Calculated properties

TiSi2(001) (C54, bare) vs. SiO2 (amorphous, 4.1 OH/nm²), initial uptake of HfCl4 after the inhibitor 3-hexyne (100 Pa; a full layer wherever it stays), precursor gas at 10 Pa / transition-state theory on rev-vdW-DF2//r2SCAN+rVV10 (no better than guessing on published processes) (remark: this method missed its lab check on sticking probabilities; first steps on ideal surfaces, not a film's selectivity; one patch of a glass that a learned potential made; the limits are for a further step that takes 1 s or no time; the slab has a lower form; this approach missed its lab check on selectivity; uptake on TiSi2(001) is rough) / lower end of the estimated range of log10 of the TiSi2(001) versus SiO2 uptake-rate ratio at 150 °C: -27.4 / lower end of the estimated range of log10 of the TiSi2(001) versus SiO2 uptake-rate ratio at 250 °C: -25.2 / lower end of the estimated range of log10 of the TiSi2(001) versus SiO2 uptake-rate ratio at 350 °C: -23.3 / upper limit of log10 of the uptake rate on TiSi2(001) over that on SiO2 at 150 °C: -16.7 / upper limit of log10 of the uptake rate on TiSi2(001) over that on SiO2 at 250 °C: -14.0 / upper limit of log10 of the uptake rate on TiSi2(001) over that on SiO2 at 350 °C: -11.9